α-quartz SiO2(10-10) with a vicinal silanol density of 7.6 nm⁻², etch step (*O)SiF3 + HCl(g) → *OH + SiClF3(g) (HCl breaking the last Si-O back bond; once the site has reacted with 2 HF), 1.31 nm² cell / transition-state theory on HSE06-D3(BJ)//r²SCAN+rVV10 with a CCSD(T) cluster correction (remark: r2SCAN+rVV10 missed its lab check on barriers; a higher saddle may lie on the way) / log10 of the rate of crossing the barrier in s⁻¹ (from the gas at 1 Torr, per free site, 25 °C) -19.9 / log10 of the rate of crossing the barrier in s⁻¹ (from the gas at 1 Torr, per free site, 250 °C) -10.6 / log10 of the rate of crossing the barrier in s⁻¹ (from the gas at 1 Torr, per free site, 600 °C) -5.6 / log10 of the rate constant of crossing the barrier in s⁻¹ (from the adsorbed state, 25 °C) -15.6 / log10 of the rate constant of crossing the barrier in s⁻¹ (from the adsorbed state, 250 °C) -3.8 / log10 of the rate constant of crossing the barrier in s⁻¹ (from the adsorbed state, 600 °C) 2.4